Simulation summary

r2SCAN+rVV10 gives a free-standing (111) film of 6 cation layers cut from polar orthorhombic (Pca21) ZrO2 (polar axis c, with 1 × (OH⁻ added on the positive face and H⁺ added on the negative face), doped with 1 La for Zr and 1 interstitial H per 46 Å² cell, dopants in the middle layers) (remark: not checked against measurements) a solution energy E_sol referenced to h-La2O3, H2O and m-ZrO2 of 0.318 eV per La.
HSE06 predicts that O vacancy in amorphous In–La–O with a cation ratio In:La of 5:1 (site average) (remark: a learned potential made the glass; not checked against measurements; the RPA puts such levels lower in energy; some of its traps are shallow in r2SCAN, and may ionise in a larger cell; at some sites another trap is over 1 eV lower) has a transition level ε(2+/0) measured down from the CBM of -0.40 eV, an energy of the conduction band minimum relative to the (+2/0) transition level, after any downhill hop at each charge of -0.50 eV and a +2/0 thermodynamic charge-state transition level below the conduction band minimum, one site for both charges of -0.27 eV.
rev-vdW-DF2 predicts that an ordered monolayer of the carboxylic acid C7H6O2 (R-COOH → RCOO* + H*, R = phenyl, H* on a surface anion) on bare tetragonal SrTiO3(001), TiO2-ended (remark: not checked against measurements; a small difference, which magnifies errors) has a reaction energy ΔE_r per molecule inserted into the monolayer (from 2.20 to 3.30 molecules/nm², negative if downhill) of -2.5 eV and a reaction energy ΔE_r per molecule inserted into the monolayer (from 3.30 to 4.95 molecules/nm², negative if downhill) of -1.3 eV.
G0W0@ωB97X-D3(BJ)//ωB97X-D3(BJ) predicts that gaseous Hf(NHMe)(NMe2)3 (name: tris(dimethylamido)(methylamido)hafnium) (remark: not checked against measurements) has an E_B of occupied level 19 (numbered from the HOMO, degenerate levels grouped) of 26.0 eV, an E_B of occupied level 20 (numbered from the HOMO, degenerate levels grouped) of 26.8 eV and an E_B of occupied level 21 (numbered from the HOMO, degenerate levels grouped) of 39.2 eV.
PW6B95-D3(BJ)//ωB97X-D3(BJ) gives the gas-phase protolysis Si(CH3)(N(CH3)2)(OCH3)2 + CH3OH → Si(N(CH3)2)(OCH3)3 + CH4 (remark: the same calculation in ωB97M-V missed its lab check on activation energies) an enthalpic barrier at 298 K from infinitely separated reactants along the singlet reaction path of 157.2 kJ/mol.
LAK on r2SCAN geometries predicts that a Ga atom (bonded to 4 O; 3.96 Å from the defect) at interstitial H (charge -1; as H on metal; nearest metals Zn at 1.6 Å, Zn at 2.2 Å, Zn at 2.4 Å, Zn at 2.8 Å and Ga at 2.8 Å) in amorphous Ga-Zn oxide (Ga:Zn = 1:1) (remark: such values missed their lab check; a learned potential made the glass; usually not the lowest form at this charge; includes a lasting rearrangement of the glass; the sign means little, as η is near 1) has a gallium-71 quadrupolar coupling C_Q of 19.4 MHz.
HSE06 predicts that a nearest-neighbor Be_Ga–Fe_Ga pair in alpha-GaN (charge -1, spin 5/2, about C1 symmetry, nucleus: Ga with 4 N at 1.95 Å, 3.17 Å from the atom with the most spin) (remark: the isotropic part lacks core polarization) has an isotropic hf interaction constant a of ⁶⁹Ga of 6.39 MHz and an anisotropic part (A∥ − a_iso)/2 of the ⁶⁹Ga hyperfine interaction of 0.94 MHz.
optB86b-vdW predicts that AcBbA BcCaB-stacked bilayer In2S3 (α-In2Se3 structure) with the tetrahedral sides facing each other (-4% in-plane biaxial strain, sites labeled bottom to top, uppercase for anions and lowercase for cations) (remark: not checked against measurements; a layer's own planes slip at some shifts, so it may keep its form only by symmetry) has a vertical separation between the closest atomic planes of neighboring layers of 3.012 Å, a Δφ (electrostatic potential in vacuum, above minus below) of -4.7 mV, an interlayer C-mode frequency (rigid-layer approximation) of 13.3 cm^-1, a layer-breathing mode (LBM) frequency for rigid layers of 25.2 cm^-1 and an atom-averaged electrostatic potential of the upper layer minus that of the lower layer of -5.2 mV.
PBEsol on HSE06 geometries gives Ir_Zr in monoclinic ZrO2 in P21/c (charge -2, spin 1/2, about C1 symmetry, nucleus: Ir with 4 O at 1.93 to 2.07 Å and 1 Zr at 2.83 Å, part of the defect and with the most spin) (remark: transition-metal guests' couplings missed their lab check; this charge is never the stable one; much of the isotropic part may be the PAW potential's error; the PAW potential made test molecules' isotropic parts too large; the orbital term is left out, and may be large; the isotropic part lacks core polarization) an isotropic ¹⁹³Ir hyperfine coupling a of -28.0 MHz.
PBEsol predicts that F interstitial diffusion within the plane of the Σ3 (112)[1-10] symmetric tilt GB in CsCl-type IrAl (remark: not checked against measurements) has an energy barrier to migration along [1-10] of 1.56 eV, an energy barrier to migration along [11-1] of 1.93 eV, a lowest activation energy for migration along the boundary minus that in the bulk of 1.17 eV and a migration barrier in the easiest direction minus the bulk's, plus the segregation energy of -0.87 eV.
harmonic transition-state theory on RPBE//rev-vdW-DF2 predicts that the reaction Al(CH3)2Cl* → Al(CH3)2* + Cl* on Al-terminated γ-TiAl(110) precovered with 6.6 I per nm² (slab cell with a surface area of 1.37 nm²) (remark: the surface itself rearranges; the layer rearranges into a higher form than its reference, and a lower one may exist; may include a further rebuilding of the surface; any barrier to entering the layer is left out; may be too fast, as any rise to the separated fragments isn't counted) has a log10 of the reactive sticking coefficient at 300 °C, neglecting site blocking by the layer of -13.4.
DD-PBE0 on HSE06 geometries gives Mn_In in zincblende InP (charge -1, spin 5/2, about Td symmetry, nucleus: P with 4 In at 2.56 Å, 10.55 Å from the atom with the most spin, mean of 12 alike) a ∫(ρ↑ − ρ↓) dV over the atom's Voronoi cell of 0.001 electrons.
HISS gives an oxygen vacancy (V_O) in the vicinity of the β-Ga2O3(-201)/amorphous Al2O3 interface (site in the amorphous Al2O3 film, 3.7 Å off interface 1, CN = 3 (Al)) (remark: one site in one model; a metastable level in HSE06; the same calculation in HSE06 missed its lab check) an E(+1/0) − E_V(β-Ga2O3) of 4.94 eV.
r2SCAN on HSE06 geometries predicts that a nearest-neighbor Zn_Al–Zn_Al pair in sapphire (Al2O3) (charge state +1, total spin 3/2, approximate point group C1) (remark: the ground state is unsure) has a combined contribution of all aluminum atoms to the net spin magnetisation of -0.04 electrons, a combined contribution of all oxygen atoms to the net spin magnetisation of 2.69 electrons and a combined contribution of all zinc atoms to the net spin magnetisation of 0.35 electrons.
r2SCAN predicts that an O atom (bonded to 4 In at 2.15 to 2.20 Å) in amorphous In-Zn mixed oxide with a molar In-to-Zn ratio of 1:2 (undefected host, quenched structure no. 4) (remark: such values missed their lab check; a learned potential made the glass) has a C_Q(¹⁷O) of -0.48 MHz and an electric field gradient asymmetry parameter of 0.63.
HSE06 on r2SCAN geometries predicts that an O atom (bonded to 3 In and 1 Ga at 1.89 to 2.40 Å) in a-InGaZnO (In:Ga:Zn = 3:1:1) (undefected host, quenched structure no. 6) (remark: such values missed their lab check; a learned potential made the glass) has a C_Q(¹⁷O) of -3.26 MHz.
LAK on r2SCAN geometries predicts that an O atom (bonded to 4 Zn; 2.95 Å from the defect) at interstitial H (charge -1; as H on metal; nearest metals Zn at 1.7 Å, Zn at 1.8 Å, Zn at 1.9 Å, Zn at 2.6 Å and Zn at 3.3 Å) in amorphous Ga-Zn oxide (Ga:Zn = 1:2) (remark: such values missed their lab check; a learned potential made the glass; usually not the lowest form at this charge) has a C_Q(¹⁷O) of 1.95 MHz.
r2SCAN ΔSCF predicts that a Zr atom (bonded to 6 O at 2.08 to 2.25 Å and 1 N at 2.72 Å; 1.9 Å from the defect's centre; 2.7 Å into the amorphous ZrO2 from the electrode's outer plane) at an O vacancy (2.0 Å into the amorphous ZrO2 from the electrode's outer plane) in a stack of amorphous ZrO2 film with TiN(001) top and bottom electrodes and 5.2 × 10¹⁴ cm⁻² of extra oxygen (remark: atoms' shifts narrowly missed their lab check; one small model of the interface; includes a wider rearrangement of the stack; atoms move off their sites; the defect has rebonded away from its first site; a final state screened by an electron from the metal, up to 1 eV under the poorly screened one; the oxide's binding energies are probably too high) has a ΔBE (Zr 3d, Fermi-referenced solid minus vacuum-referenced ZrF4 gas) of -8.96 eV.
all-electron r2SCAN ΔSCF on r2SCAN+rVV10 geometries gives a Si atom (bonded to 3 H and N) of gaseous (dimethylamino)silane (SiH3(NMe2)) (molecule in isolation) a ΔBE(Si 2p3/2) vs. gas-phase SiH4 (reference Si bonded to 4 H) of -0.44 eV.
r2SCAN gives an O atom (bonded to 2 Ga and 1 Zn; 2.73 Å from the defect) at an O vacancy holding one H (charge -1; as H on metal; the missing O was bonded to 1 In, 1 Ga and 1 Zn; nearest metals Ga at 1.6 Å, Zn at 1.7 Å, In at 2.5 Å, Zn at 3.2 Å and Ga at 3.2 Å) in a-InGaZnO (In:Ga:Zn = 1:2:1) (remark: such values missed their lab check; a learned potential made the glass; metals trap two of the electrons, and in HSE06 such forms are almost never as stable as charge +1; the sign means little, as η is near 1) a C_Q(¹⁷O) of -5.00 MHz and an electric field gradient asymmetry parameter of 0.95.
r2SCAN+rVV10 gives the reaction Y-O-H* + Sn(NMe2)4 → Y-O-Sn(NMe2)3* + HNMe2 (next cycle's ligand exchange; following O-H* + YCp3 → O-Y(C5H5)2* + CpH and then O-Y(C5H5)2* + H2O → O-Y(C5H5)(OH)* + CpH and then O-Y(C5H5)(OH)* + H2O → O-Y(OH)2* + CpH; the grafted Y is bonded to three O and one OH of the surface) on α-cristobalite SiO2(101) with a single-silanol density of 4.9 nm⁻² (A_cell = 1.63 nm²) (remark: not checked against measurements; a surface group had already gained or lost an atom, unlike in the equation; the starting fragment isn't quite the equation's) a binding energy of the reactant to the surface (negative if bound) of -1.95 eV, an energy of the separated products relative to the separated reactants of -1.65 eV, a relative energy of the adsorbed product state before desorption (separated reactants = 0) of -2.77 eV and an energy of desorption of the volatile reaction product of 1.12 eV.
LAK on r2SCAN geometries predicts that ZnO:V (P63mc, [V] = 1.2×10²¹ cm⁻³, 2.78% of Zn sites) (neutral dopants on a regular lattice, r2SCAN cell of the dopant-free crystal, SOC off) (remark: the same calculation in HSE06 missed its lab check) has a m*_opt ∥ c (undoped host, rigid bands, same n) of 0.458 mₑ and an optical effective mass perpendicular to the c axis (undoped host, rigid bands, same electron concentration) of 0.475 mₑ.
optB88-vdW//rev-vdW-DF2 predicts that an adlayer of IrCp on Ir(100) (slab cell with a surface area of 1.86 nm²) (remark: not checked against measurements; a forced packing, past saturation) has an average formation energy per adsorbate with respect to solid Ir, CH4 gas and H2 gas, 5.4 adsorbates/nm² of 5.68 eV.
r2SCAN gives a Zn atom (bonded to 4 O; 3.58 Å from the defect) at interstitial H (charge +1; as a hydroxyl; nearest metals Zn at 2.4 Å, Ga at 2.5 Å, In at 2.7 Å, In at 2.7 Å and In at 3.0 Å) in a-InGaZnO (In:Ga:Zn = 5:1:6) (remark: such values missed their lab check; a learned potential made the glass; includes a lasting rearrangement of the glass) a C_Q(⁶⁷Zn) of 10.6 MHz and an electric field gradient asymmetry parameter of 0.83.
r2SCAN predicts that a nearest-neighbor B_Al–V_N pair in wurtzite AlN in P63mc (M_tot = 0 μ_B at q = +1, M_tot = 1 μ_B at q = 0) (remark: such values missed their lab check) has a reorganisation energy λ for q = +1, starting at the q = 0 equilibrium geometry of 0.99 eV, a dimensionless Huang–Rhys coupling constant S for the defect relaxing in charge state +1 from its charge 0 geometry of 12, a 1D effective phonon energy ħΩ, charge +1, +1/0 CCD of 78 meV, a reorganisation energy λ for q = 0, starting at the q = +1 equilibrium geometry of 0.77 eV, a dimensionless Huang–Rhys coupling constant S for the defect relaxing in charge state 0 from its charge +1 geometry of 9.9 and a 1D effective phonon energy ħΩ, charge 0, +1/0 CCD of 71 meV.
r2SCAN predicts that Mo_Mg-doped MgZnO2 (Pmc2_1, 3.12% of Mg sites, 6.6×10^20 cm^-3) (ordered alloy, periodic array of neutral dopants, at the undoped r2SCAN lattice, site symmetry 1, no spin-orbit coupling) (remark: not checked against measurements; another form is close in energy, and other methods may prefer it) has a band centre of the minority-spin Mo d states in the conduction band above the VBM of 4.76 eV, an E − E_V at the bottom of the minority-spin Mo d conduction-band level of 4.34 eV, a top of the minority-spin Mo d level in the conduction band above the valence band edge of 5.80 eV, a minority-spin Mo d-level occupancy in the CB of 0.0 % and a share on Mo of the minority-spin Mo d level in the conduction band of 59 %.
optB88-vdW//rev-vdW-DF2 gives the reaction Ti(NH3)CpCl* → Ti(NH3)(Cp)* + Cl* on N/Ti-terminated TiN(100) (remark: the same calculation in rev-vdW-DF2 missed its lab check; the top lies below the separated reactants or products) a forward barrier E_a,fwd, referenced to the adsorbed reactant of 0.71 eV.
r2SCAN ΔSCF on r2SCAN+rVV10 geometries gives a surface Ti atom (bonded to 7 Si, and to O of the adsorbate; 0.1 Å above the adsorbate-free surface's top heavy atom) beside intact adsorbed SiMe3(OMe) on bare C54-TiSi2(001) (coverage 0.64 per nm²) (remark: its lab check passed, but had no case like this; the thin slab distorts; the surface is metastable, as it has a lower form; at best metastable, as a reacted form is lower; a bond of the surface opens) a XPS chemical shift of Ti 2p3/2 from the substrate component of 0.74 eV, a Ti 2p3/2 XPS shift due to initial-state effects, measured from the substrate's own peak of 1.13 eV and a final-state contribution to the Ti 2p3/2 core-level shift relative to the substrate peak of -0.39 eV.
r2SCAN ΔSCF on r2SCAN+rVV10 geometries predicts that an N atom (bonded to 2 C and Hf, and to Si of the surface) of intact adsorbed Hf(NMe2)4 on Si0.5Ge0.5(100)-(2×1):Cl with one Cl per dimer atom (surface concentration Γ = 0.82 nm⁻²) (remark: not checked against measurements; one random arrangement of the alloy; at best metastable, as a reacted form is lower) has a ΔE_B(N 1s) vs. N bonded to 2 C and 1 Hf in Hf(NMe2)4(g) of 1.70 eV, a N 1s BE shift due to initial-state effects, relative to N with bonds to 2 C and Hf in Hf(NMe2)4 vapor of 3.35 eV and a final-state contribution to the N 1s binding energy shift relative to N bonded to 2 C and Hf in gas-phase Hf(NMe2)4 of -1.65 eV.
r2SCAN gives a Zn atom (bonded to 4 O at 1.92 to 2.07 Å) in amorphous In-Zn mixed oxide with a molar In-to-Zn ratio of 2:1 (undefected host, quenched structure no. 3) (remark: such values missed their lab check; a learned potential made the glass) a C_Q(⁶⁷Zn) of 21.0 MHz and an electric field gradient asymmetry parameter of 0.18.
harmonic transition-state theory on r2SCAN+rVV10//rev-vdW-DF2 gives the reaction Rh(cod)(Cp)* + O* → Rh(cyclo[CCHCHCHCH])(cod)* + OH* on Rh(211) precovered with 7.9 O per nm² (1.78 nm² cell, cod: 1,5-cyclooctadiene) (remark: the same calculation in rev-vdW-DF2 missed its lab check on clean surfaces' barriers; the surface itself rearranges; the layer rearranges into a higher form than its reference, and a lower one may exist; an adsorbate's ring lies on the surface, and has nearly left its metal; the slab's lower magnetic state isn't used; may be too fast, as any rise to the separated fragments isn't counted) a log10 of the forward reaction rate per site in s⁻¹ at unit coverages and 200 °C of 2.3, a log10 of the forward reaction rate per site in s⁻¹ at unit coverages and 300 °C of 4.2 and a log10 of the forward reaction rate per site in s⁻¹ at unit coverages and 400 °C of 5.6.
r2SCAN+rVV10 on rescaled r2SCAN geometries predicts that Cl_i in O2 Ru1 in P42/mnm (Cl kicks out one O and occupies its site, HCl and H2 partial pressures of 1 bar each, neglecting compound formation) (remark: not checked against measurements; run without spin, though r2SCAN would give the crystal moments) has a log₁₀ solubility of Cl (Cl/host atomic ratio) at 100 °C of -86.1, a log₁₀ solubility of Cl (Cl/host atomic ratio) at 400 °C of -50.0 and a log₁₀ solubility of Cl (Cl/host atomic ratio) at 800 °C of -33.2.